First-principles data

compound & space group & case & method & result \\
\hline
MnRh$_{2}$WO$_{8}$ & Cmmm & - & DFT-PBEsol & cell volume per atom 10.3 Å³ per atom \\
VSn$_{3}$S$_{5}$Se$_{3}$ & Cm & - & PBEsol+DMFT & maximum dynamically screened moment of a d shell in the paramagnetic state 1.147 μ_B; highest instantaneous on-site magnetic moment of the d electrons 1.966 μ_B; mass enhancement factor 1.845 \\
Si2H8N2 & P21/c & - & HSE06+D3 & mass per unit volume 1.179 g/cc; mean nearest-neighbour distance 1.250 Å; unit cell dimension a 5.351 Å; lattice parameter b 6.171 Å; cell length c 8.678 Å; lattice angle β of the conventional cell 114.9 deg \\
NaSrGeNbO$_{6}$ & F$\bar{4}$3m & using the NaSrSnNbO$_{6}$ cell parameters & DD-PBE0 & theoretical minimum direct band gap 4.242 eV \\
NbWC$_{2}$ & Pmm2 & +2% [100] uniaxial strain & DFT (r2SCAN) & electronic density of states near the Fermi level (within about 0.4 eV) 0.507 states/eV per atom; energy difference ΔE with respect to the unstrained lattice 9.957 meV atom⁻¹; σ$_{uniaxial}$ (tensile > 0) 14.66 GPa \\
monoclinic W$_2$MoHfO$_{10}$ & Cm & - & MACE-MPA-0 (machine-learned potential) & cell volume per atom 14.6 Å³ per atom \\
CdSb$_{2}$ & Pa$\bar{3}$ & - & HSEsol & theoretical band gap 0.00 eV \\
BaBiF$_{6}$ & R$\bar{3}$m & under 4 GPa & M11-L & electronic density of states near the Fermi level (within about 0.2 eV) 0.464 states/eV per atom \\